DFT results

At the r2SCAN level, C in an interstitial site at the commensurate NiAl(110)/low-quartz SiO2(0001) interface with O termination on the SiO2 side (one solute atom per 1.74 nm², matched at 15:8 surface cells, rotated by 30°, SiO2 strained by 2.9% and 0.8%) (remark: not checked against measurements; an idealized interface, with no sites tried inside the SiO2; the partner has distorted; the conductor would break within itself first; the fracture surfaces are metastable; the bare oxygen-rich face may have a lower form) shows a free-surface segregation energy from an interstitial site in bulk NiAl (negative if bound), solute on the NiAl fracture surface of -2.68 eV.
According to r2SCAN+rVV10, interstitial N at the coincidence interface of NiAl(110) with two sheets of graphene (one solute atom per 1.04 nm², matched at 9:20 surface cells, rotated by 30°, graphene strained by 0.8% and -1.2%) (remark: not checked against measurements; an idealized interface, with no sites tried inside the graphene) has a free-surface segregation energy from an interstitial site in bulk NiAl (negative if bound), solute on the NiAl fracture surface of -1.77 eV.
According to r2SCAN, interstitial carbon at the coincidence boundary between NiAl(110) and the Ta-terminated (0001) surface of WC-type TaN (one solute atom per 1.51 nm², matched at 13:20 surface cells, rotated by 16.1°, TaN strained by 1.5% and -0.6%) (remark: not checked against measurements; an idealized interface, with no sites tried inside the TaN; a lower, rearranged form isn't counted; the host has moments that may be an artifact; the conductor would break within itself first) has a free-surface segregation energy from an interstitial site in bulk NiAl (negative if bound), solute on the NiAl fracture surface of -2.13 eV.
At the r2SCAN level, the interfacial oxygen interstitial in coincidence-matched NiAl(110)/Ru(0001) (one solute atom per 0.93 nm², matched at 8:15 surface cells, rotated by 30°, Ru strained by -0.2% and -2.2%) (remark: not checked against measurements; an idealized interface, with no sites tried inside the Ru; the conductor would break within itself first) shows a free-surface segregation energy from an interstitial site in bulk NiAl (negative if bound) (solute on the Ru fracture surface) of -2.48 eV.